First-principles data

PET-OMAD-S+D3(BJ) (machine-learned potential) predicts that Na2HgCl2Br2 (space group C2) has a volume of 25.6 Å³ per atom.
rVV10 gives Sn2TiSe4S2 (space group C2/m) (remark: without LO-TO splitting) a highest zone-center phonon of 293 cm⁻¹.
r²SCAN+SOC predicts that CuAu₂SrGe (space group Imm2) (lattice parameters set to SrAu₂AgGe values) has a density of states within about 0.2 eV of the Fermi level of 0.417 states/eV per atom.
WC gives SnAgPd₂ (space group P4/mmm) (lattice parameters set to Au₂AgSn values) (remark: doubtful) a mean Fermi velocity of 6.808 10⁵ m/s.
AK13 gives Fr2TlGaCl6 (space group Fm-3m) a mean electronic relative permittivity of 2.856, a long-wavelength refractive index (mean over directions) of 1.690 and a birefringence (extraordinary less ordinary index) of 0.000.
DFT-r2SCAN gives TaNb2Mo3 (space group Amm2) a density of states within about 0.2 eV of the Fermi level of 0.631 states/eV per atom, a Drude plasma energy (mean over directions) of 7.377 eV and a resistivity times mean free path, ρλ (mean over directions) of 7.201 10⁻¹⁶ Ω m².
evGW0@r²SCAN predicts that PdP2 (space group C2/c) (-2.4% uniaxial strain along [001], other dimensions held) has a calculated smallest direct gap of 0.969 eV.
DFT-PBEsol predicts that RhVNb₂ (space group P4/mmm) (biaxially strained by +3% in the (001) plane) has a lowest optical phonon at the zone centre (negative if imaginary) of 116.4 cm⁻¹.
r²SCAN+rVV10 predicts that HfSnSi₂O₈ (space group P2/m) has a volume of 9.9 Å³ per atom.
DFT-HSE06 gives TiAlGe (space group P-62m) (on the lattice of ScAlGe) a density of states within about 0.2 eV of the Fermi level of 0.304 states/eV per atom, a spin polarisation near the Fermi level of -18.33 % and a largest spin moment on one atom of 0.732 μB.
DFT-r2SCAN predicts that Zr₆BSi₂ (space group P6̄2m) has a density of 6.053 g/cm³, a mean distance to the nearest neighbour of 2.711 Å, a lattice constant a of 7.339 Å, a lattice constant c of 3.614 Å and a mean distance from the Zr site to its first shell of neighbours of 2.961 Å.
DFT-r2SCAN predicts that Zn₂ScSb (space group I4/mmm) has a volume of 19.3 Å³ per atom.
OFR2 predicts that Sr2Zn2In2CdGa3 (space group C2) has a formation energy of -0.36 eV per atom.
DFT-PBEsol predicts that Sn₄Ag₂Pd (space group R3̄m) (lattice parameters set to PdCu₂Sn₄ values) (remark: without LO-TO splitting) has a highest zone-center phonon of 252 cm⁻¹.
DFT-PBEsol predicts that Zn₃BeS₄ (space group P4̄3m) has an electron effective mass of 0.23 electron masses.
TPSS gives CuAgHf (space group P4/nmm) a volume of 16.5 Å³ per atom.
DFT-HSE06 gives Cd₂MgS₃ (space group P3̄m1) a calculated smallest direct gap of 2.515 eV.
SevenNet-l3i5 (machine-learned potential) predicts that Al₂GaMgSr (space group Imm2) (remark: without LO-TO splitting) has a highest zone-center phonon of 268 cm⁻¹.
DFT-r2SCAN predicts that ordered Cd₀.₂₅Hg₀.₂₅Zn₀.₅Se (space group P4̄2m) has a volume of 25.8 Å³ per atom.
optPBE-vdW gives CaNiCu4 (space group P-6m2) a density of states within about 0.2 eV of the Fermi level of 0.379 states/eV per atom.
PET-MAD-S 1.6+D3(BJ) (machine-learned potential) gives Cu₂AgPS₄ (space group Pmn2₁) (ε_[010] = +1.6%, uniaxial) an energy relative to the unstrained cell of 0.908 meV/atom and a uniaxial stress, positive in tension of 1.018 GPa.
SCAN+rVV10 predicts that MoSi2-type AlAu2 (space group I4/mmm) has a density of states within about 0.2 eV of the Fermi level of 0.224 states/eV per atom and a mean Fermi velocity of 11.93 10⁵ m/s.
TM gives OsBeSi (space group I4mm) an electron effective mass of 0.51 electron masses.
DFT-r2SCAN gives InTa₈ (space group I4/mmm) a volume of 18.4 Å³ per atom.
GAM predicts that InRh₂Li (space group Fm3̄m) has a lowest optical phonon at the zone centre (negative if imaginary) of 152.3 cm⁻¹.
TASK gives ordered Mg₀.₅Cd₀.₅S₀.₅Se₀.₅ (space group Pmm2) a calculated band gap of 3.29 eV.
vdW-DF2 gives B4N3P (space group Cm) (-0.5% biaxial strain in the (001) plane) an energy relative to the unstrained cell of 0.834 meV/atom and a mean in-plane stress, positive in tension of -3.255 GPa.
DFT-HSE06 gives SnCuAu₂ (space group R3m) (biaxially strained by -1.5% in the (101̄0) plane) a volume of 18.9 Å³ per atom.
PET-OMat-S (machine-learned potential) predicts that MoTa₅N₆ (space group P6̄2m) has a lowest optical phonon at the zone centre (negative if imaginary) of 138.2 cm⁻¹.
DFT-r2SCAN predicts that VWTi2Si4 (space group Pmm2) has a volume of 14.3 Å³ per atom.
vdW-DF-cx predicts that AlBNP (space group P3m1) has a volume of 11.7 Å³ per atom.
DFT-PBEsol gives Zr₃Mg (space group I4/mmm) (biaxially strained by +1.5% in the (001) plane) (remark: doubtful) a mean Fermi velocity of 2.458 10⁵ m/s.